| Crystal | Symmetry | Case | observed | Method | Remark | E_vac − E_F [eV] |
|---|---|---|---|---|---|---|
| Ta3S4 | P63/m | (0001) surface, 8.3 Å film | - | N12 | - | 3.96 |
| NaPdTl2F6 | I4/mmm | (100) surface, 8.9 Å film | - | HSE06 | - | 5.81 |
| RhTi7 (100) | Immm, no. 71 | 4.6 Å slab | - | r²SCAN | - | 3.54 |
| Ti2RhSi2 | P4/mbm | (100) surface, 6.1 Å film | - | r2SCAN+SOC | - | 4.18 |
| CuPdAsO (100) | P4/nmm, no. 129 | 3.9 Å slab | - | LDA | - | 5.36 |
| AlB2-type CrB2 | P6/mmm | (10-11) surface, 3.9 Å film | CrB2 (P6/mmm): work function = 3.2 eV (298 K) | r²SCAN | - | 5.17 |
| CrAuTe2 (11-20) | R-3m, no. 166 | 3.9 Å slab | - | AM05 | - | 4.94 |
| NiZr2P2 (10-10) | P6_3/mmc, no. 194 | 13.0 Å slab | - | r2SCAN+SOC | - | 3.72 |
| Mg3Y3PtSi2 | P-62m | (10-10) surface, 18.6 Å film | - | HSE06 | - | 2.88 |
| Ti3RuPd4 | P4/mmm | (110) surface, 6.7 Å film | - | BEEF-vdW | - | 4.63 |
| FeSr2O3 (001) | Immm, no. 71 | 12.4 Å slab | - | PBEsol | doubtful | 1.26 |
| ZnNi2Ca2 (100) | Immm, no. 71 | 8.2 Å slab | - | rev-vdW-DF2 | - | 3.26 |
| Cu2NiMg4 (0001) | R-3m, no. 166 | 14.0 Å slab | - | r²SCAN | - | 3.39 |
| Ni5Ge | C2/m | (100) surface, 14.7 Å film | - | HISS | doubtful: the run may have ended in a false, metastable or unconverged electronic or spin state | 4.10 |
| AlGaAu2Ca (100) | P4/nmm, no. 129 | 6.5 Å slab | - | r²SCAN | - | 3.94 |
| La2GdO3 (10-10) | P-3m1, no. 164 | 6.1 Å slab | - | HSE06 | - | 3.12 |
| Au2RhY (100) | I-4m2, no. 119 | 8.3 Å slab | - | LDA | - | 3.86 |
| Ga3CuIr4 (100) | I4/mmm, no. 139 | 4.2 Å slab | - | HSE06 | - | 4.95 |
| PdIr4Sc5 (110) | P4/mmm, no. 123 | 6.7 Å slab | - | HSE06 | - | 4.17 |
| Mg2Ga | P-62m | (10-10) surface, 18.7 Å film | - | vdW-DF2 | - | 3.77 |
| Sn2La2Sr (100) | P4/mbm, no. 127 | 4.5 Å slab | - | LDA | - | 2.78 |
| Hf3O (11-20) | P6_322, no. 182 | 8.3 Å slab | - | PBEsol | - | 3.54 |
| PdTi5Sb2 (100) | I4/mcm, no. 140 | 10.4 Å slab | - | PBEsol | - | 4.24 |
| K2IrBr6 | Fm-3m | (111) surface, 17.6 Å film | - | r²SCAN | - | 6.15 |